Computed values

mBEEF predicts that BiAlTe in Pnma, No. 62 (remark: doubtful: it includes the strain energy of another functional's geometry) has a ΔE_f of -0.29 eV/atom. DFT-HSE06 predicts that Mn₂Zr₂CSn₂ in I4/mmm, No. 139 (remark: doubtful: it includes the strain energy of another functional's geometry) has a ΔE_f of -0.36 eV/atom. DFT-r2SCAN predicts that Nb₂Hf₂CN in P3m1, No. 156 has a ΔE_f of -0.95 eV/atom. DFT-HSE06 gives Pt₂MoW in P4/mmm, No. 123 (remark: doubtful: it includes the strain energy of another functional's geometry) a ΔE_f of -0.24 eV/atom. PET-MAD-S 1.6 (machine-learned potential) predicts that CdMgSe₂ in P-6m2, No. 187 has a ΔE_f of -1.04 eV/atom. rev-vdW-DF2 predicts that RuW₆Ta in P4/mmm, No. 123 has a ΔE_f of 0.04 eV/atom. DFT-PBEsol gives BeMgSe₂ in P3m1, No. 156 a ΔE_f of -0.91 eV/atom. DFT-PBEsol predicts that Rh₃Mn₂In in P4/mmm, No. 123 has a ΔE_f of -0.20 eV/atom. SevenNet-0 (machine-learned potential) predicts that TaHfZr₂C₂N₂ in C2/m, No. 12 has a ΔE_f of -1.27 eV/atom. DFT-r2SCAN predicts that PbMg2Se2Te in Immm has a ΔE_f of -0.99 eV/atom. DFT-PBEsol predicts that InNi₂ in Fd-3m, No. 227 has a ΔE_f of -0.05 eV/atom. DFT-r2SCAN gives Cr2Ru5Rh5 in P-4m2 a ΔE_f of 0.10 eV/atom.